DFT results

crystal & system & method & remark & net Mo growth per cycle (100 °C) [atoms/nm²] \\
\hline
thermal (plasma-free) ALD of Mo on Mo(110), MoF$_{5}$ + B$_{2}$H$_{6}$ chemistry & doses: 10 Pa for 2 s then 100 Pa for 10 s, with 5 s purges & a mean-field microkinetic model on optB88-vdW//rev-vdW-DF2 (worse than guessing on published processes) & this model missed its lab check; no growth of Mo, with solid MoB2 favoured; that may be false, as this functional puts deposition too far uphill; not yet steady & 0.017 \\